First-principles data

Formula & Symmetry & Functional & Mean local plus induced spin moment per Pt atom [μB] \\
\hline
Ba2MgPtO6 & #225 & r2SCAN & 1.99 \\